G₀W₀@r2SCAN (with r2SCAN's spin-orbit coupling added) gives triclinic Ga2CaAsH2 (space group P1) a calculated least direct gap by G0W0 with spin-orbit coupling of 1.66 eV and a calculated excess of the least direct gap over the band gap by G0W0 with spin-orbit coupling of 0.00 eV.

G₀W₀@r2SCAN (with r2SCAN's spin-orbit coupling added) gives rhombohedral ordered Na0.5Li0.5TeO3 (space group R3) a calculated least direct gap by G0W0 with spin-orbit coupling of 3.39 eV and a calculated excess of the least direct gap over the band gap by G0W0 with spin-orbit coupling of 0.56 eV.

G₀W₀@r2SCAN (with r2SCAN's spin-orbit coupling added) predicts that orthorhombic Cd3(BO3)2 (cadmium orthoborate) (space group Pnnm) has a calculated least direct gap by G0W0 with spin-orbit coupling of 3.85 eV and a calculated excess of the least direct gap over the band gap by G0W0 with spin-orbit coupling of 0.00 eV.

G₀W₀@r2SCAN (with r2SCAN's spin-orbit coupling added) predicts that orthorhombic ordered KSn0.5Ge0.5H3 (space group Pmc21) has a calculated least direct gap by G0W0 with spin-orbit coupling of 3.98 eV and a calculated excess of the least direct gap over the band gap by G0W0 with spin-orbit coupling of 0.00 eV.

G₀W₀@r2SCAN (with r2SCAN's spin-orbit coupling added) gives BaHg2O2 (space group C2/m) a calculated least direct gap by G0W0 with spin-orbit coupling of 3.34 eV and a calculated excess of the least direct gap over the band gap by G0W0 with spin-orbit coupling of 0.31 eV.

G₀W₀@r2SCAN (with r2SCAN's spin-orbit coupling added) predicts that trigonal Y2CBr2 (space group P-3m1) has a calculated least direct gap by G0W0 with spin-orbit coupling of 1.79 eV and a calculated excess of the least direct gap over the band gap by G0W0 with spin-orbit coupling of 0.05 eV.

G₀W₀@r2SCAN (with r2SCAN's spin-orbit coupling added) gives rhombohedral YLiSe2 (space group R-3m) a calculated least direct gap by G0W0 with spin-orbit coupling of 4.16 eV and a calculated excess of the least direct gap over the band gap by G0W0 with spin-orbit coupling of 1.27 eV.

G₀W₀@r2SCAN (with r2SCAN's spin-orbit coupling added) predicts that tetragonal ordered KGa0.5Al0.5Te2 (space group P42/mcm) has a calculated least direct gap by G0W0 with spin-orbit coupling of 2.28 eV and a calculated excess of the least direct gap over the band gap by G0W0 with spin-orbit coupling of 0.00 eV.